Simulation summary

Crystal	System	Functional	Remark	Stacking energy relative to AbbA BccB [meV per unit cell]	Perpendicular distance between facing atomic planes of neighbouring layers [Å]
bilayer of GaSe-type GaInS2 (S-In-Ga-S from the bottom) on GaSe-type GaInS2 (S-Ga-In-S from the bottom) in AbbA AbbA stacking	sites lettered from the bottom, anions in capitals	LDA	not checked against measurements	57.79	3.596
bilayer of GaSe-type GaInSe2 (Se-Ga-In-Se from the bottom) on GaSe-type GaInSe2 (Se-In-Ga-Se from the bottom) midway between AbbA BccB and AbbA CaaC stacking	sites lettered from the bottom, anions in capitals	optB86b-vdW	not checked against measurements; sensitive to the choice of valence shells	18.36	3.261
bilayer of GaSe-type GaInTe2 (Te-Ga-In-Te from the bottom) in AbbA AbbA stacking	sites lettered from the bottom, anions in capitals	optB86b-vdW	not checked against measurements; sensitive to the choice of valence shells	102.51	4.157